First-principles data

Ti₂In₂AgAl₃ (Pmmm, #47); r2SCAN-L (remark: doubtful: it includes the strain energy of another functional's geometry); energy of mixing from Ti2Ag3Al3 and Ti2In3Al3 in the Pmmm structure -84.34 meV/atom